Simulation summary

Re₂Nb₂TaSc [Imm2] / RPBE (remark: doubtful: it includes the strain energy of another functional's geometry) / excess enthalpy over a mechanical mixture of Cm ScNb₃Re₂ and Cm ScTa₃Re₂: 11.43 meV per atom
AgCoGaO3 [Pmn21], (100) surface, 8.0 Å film / GGA-PBE / work function φ: 4.91 eV
ordered WSe₁.₇₅Te₀.₂₅ [Pm], neutral Se vacancy (site 4 of 7), 24-atom cell, from the pure elements / rSCAN (remark: doubtful: it includes the strain energy of another functional's geometry) / E_form: 3.14 eV
ordered AlP₀.₂₅As₀.₅Sb₀.₂₅(010) surface [Cm], 8.1 Å film / HSE / theoretical band gap: 1.69 eV
ordered Sc₀.₂₅In₀.₅Al₀.₂₅N [C2/m], neutral Sc vacancy, 32-atom cell / GGA-PBEsol (remark: doubtful: the moment doesn't fit the electron count, so bands are partly filled on this k-mesh) / total spin magnetic moment of the cell: 0.838 μB / highest spin magnetic moment among all atomic sites: 0.081 μB
Bi2Se3, sheet / HSE06+D3(BJ) / EA: 4.89 eV
wurtzite ZnS / SCAN / theoretical largest spacing between adjacent energy levels near the Fermi level: 2.768 eV / theoretical highest occupied to lowest unoccupied eigenvalue gap: 2.768 eV [experiment: band gap 3.91 eV (2H, 2 K, gap at Gamma)]
ordered LiTa₀.₅Nb₀.₅O₃ [R3] / GGA-PBE / lattice parameter a: 5.187 Å / c-axis lattice parameter: 13.96 Å
GeSb₂SeTe₃ [R3m], two-dimensional structure, 1 layer / HSE (remark: doubtful) / VBM depth below vacuum: 5.26 eV
2H-SiC [P6₃mc], B atom occupying a C lattice site, 1 in 18 / r²SCAN / lattice parameter a: 3.084 Å / c-axis lattice parameter: 5.082 Å / ⟨d⟩ from the doped site to its 4 NNs: 1.938 Å / ΔV_atom/V_atom: 1.320 %
AlScO₃ [R3c] / DFT-LDA / static dielectric constant κ: 14.5
ordered Ca₃Sn₀.₅Ge₀.₅O [Fm3̄m], neutral Ca vacancy, 30-atom cell / PBE+D3(BJ) / theoretical highest occupied to lowest unoccupied eigenvalue gap: 0.000 eV
HgPt₂Fe [P4/mmm] / GGA-PBE / frequency of the lowest Γ-point optical mode (negative values denote imaginary frequencies): 52.63 cm⁻¹
ordered Mg₀.₂Hg₀.₈Te(100) surface [I4̄m2], 4.6 Å film / GGA-PBE / VBM depth below vacuum: 5.19 eV
ScInAl2O6 [R3], neutral In vacancy, 40-atom cell, from the pure elements / MACE-MPA-0 (machine-learned potential) / E_form: 7.24 eV
NbTa₂CN₂(010) surface [Amm2], 13.8 Å film / GGA-PBE / γ_surf: 3.11 J/m^2